Within DFT-PBEsol, ballistically displaced In in InAs subjected to +2.5% strain is found to have an energy stored in the Frenkel pair of 3.54 eV.

Within r2SCAN+rVV10, triclinic NbSe2Cl2 (P-1, #2) is found to have a heat of formation of -1.17 eV/atom.

Within BEEF-vdW, trigonal Os2Pt2Ag intermetallic (P-3m1, #164) is found to have a volume per atom of 15.7 Å³/atom.

Within r2SCAN+rVV10, the (110) face of orthorhombic barium beryllium selenide (BaBe2Se3) (Cmcm, #63) is found to have a surface energy σ of 0.45 J/m2.

Within r2SCAN+rVV10, the (211) surface of tetragonal Mo2B (I4/mcm) is found to have a surface energy σ of 3.43 J/m2.

Within PBEsol with the dimer method, ballistically displaced Tl in InP subjected to −1.6% strain is found to have a barrier for return to the original site of 0.333 eV.

GaP doped with cadmium to a concentration of 1×10¹⁵ cm⁻³ at a strain of +0.5% was studied in VASP (r2SCAN) (remark: the next with an even envelope), where its energy splitting to the next level equals 29.0 meV.

Within hybrid DFT (HSE06), BiSbS3 (Pnma) is found to have a calculated smallest direct gap of 1.79 eV.